First-principles data

compound  symmetry  system  theory  remark  result
MgCu2HfTe4  I-42m  -2% biaxial strain in the (001) plane  HSE06 hybrid DFT  -  calculated minimum direct energy gap 1.677 eV
rhombohedral KTlPb2Cl6  R3  biaxially strained by +3% in the (10-10) plane  r2SCAN meta-GGA  without LO-TO splitting  highest-frequency Γ mode without LO–TO splitting 232 cm⁻¹